First-principles data

* SF₆ on hydroxylated h-La₂O₃(0001) (10.0 OH/nm²), adsorbed without dissociation, 0.83/nm²: r²SCAN+rVV10 (remark: one of several forms of this termination; the surface is metastable, as it has a lower form; at best metastable, as a reacted form is lower in r2SCAN+rVV10) shortest bond from adsorbate F to surface La 3.15 Å, largest change in S-F bond length on adsorption 0.005 Å